First-principles data

- tetragonal Tl₂CuNiCl₆ (space group I4/m, #87): r2SCAN+U E_f -1.0 eV atom⁻¹
- tetragonal Li₃PSe₄ (space group I4̄2m, #121): HSEsol E_f -0.9 eV atom⁻¹
- Ruddlesden–Popper Sr₄V₃O₁₀: r2SCAN E_f -3.0 eV atom⁻¹
- CoMnFeTaO6 (space group R3): r2SCAN E_f -2.1 eV atom⁻¹